First-principles data

When tetragonal Zr<sub>32</sub>BC<sub>24</sub>N<sub>7</sub> (P4/mmm) is calculated with PBEsol, the density ρ is 6.85 g/cm³, the energy relative to the most stable decomposition products is 17 meV/atom and the N(E<sub>F</sub>) is 0.20 per eV per atom.